First-principles data

compound  space group  case  functional  remark  result
rhombohedral barium titanate  R3m  Ga atom occupying a Ti lattice site (GaTi)  HSE06  not checked against measurements  maximum stable charge state, q_max 1 e; lower end of the stable charge-state range -1 e
Ta_Hf defect in a free-standing 1T-HfSe2 monolayer  -  -  HSE06  -  highest thermodynamically stable charge state 1 e; lowest accessible stable charge state q -1 e
indium arsenide  -  Mg atom occupying an In lattice site (MgIn)  HSE06  this method missed its lab check  maximum stable charge state, q_max 0.00 e; lower end of the stable charge-state range -1 e
tetragonal ordered Ge0.25Si0.75  P-4m2  P atom occupying a Ge lattice site (PGe), alloy with ordered site occupancies  DD-RSH-CAM  a further charge may be stable; this method missed its lab check  maximum stable charge state, q_max 1 e; lower end of the stable charge-state range 0.00 e
zinc selenide  -  Cl interstitial (Cl_{i})  r2SCAN with HSE06 band edges  a lower state may be missing; a further charge may be stable  maximum stable charge state, q_max 1 e; lower end of the stable charge-state range -1 e
beta-silicon nitride  -  Pt interstitial (Pt_{i})  r2SCAN with HSE06 band edges  a lower state may be missing; a further charge may be stable  maximum stable charge state, q_max 2 e; lower end of the stable charge-state range -2 e
InAl7N8  Cm  La on Al's site, an ordered alloy, on the 2a site with 4 N neighbours at a mean 1.91 Å  r2SCAN with HSE06 band edges  -  maximum stable charge state, q_max 1 e; lower end of the stable charge-state range 0.00 e
wurtzite cadmium sulfide  -  N interstitial (N_{i})  r2SCAN+rVV10 with HSE06 band edges  a lower state may be missing  maximum stable charge state, q_max 1 e; lower end of the stable charge-state range -1 e
m-zirconia  -  K interstitial (K_{i})  DD-RSH-CAM  a lower state may be missing; the carriers may be the host's own; a further charge may be stable; this method missed its lab check  maximum stable charge state, q_max 1 e; lower end of the stable charge-state range 0.00 e
zinc-blende Ge0.5Si0.5  -  Hf atom occupying a Si lattice site (HfSi)  r2SCAN with HSE06 band edges  a charge may not be stable  maximum stable charge state, q_max 1 e; lower end of the stable charge-state range 0.00 e
ScAl7N8  Cm  Co on Sc's site, an ordered alloy  DD-RSH-CAM  the carriers may be the host's own; a charge may not be stable; this method missed its lab check  maximum stable charge state, q_max 3 e
4H-silicon carbide  -  Cu interstitial (Cu_{i})  DD-RSH-CAM  a lower state may be missing; this method missed its lab check  maximum stable charge state, q_max 1 e; lower end of the stable charge-state range 0.00 e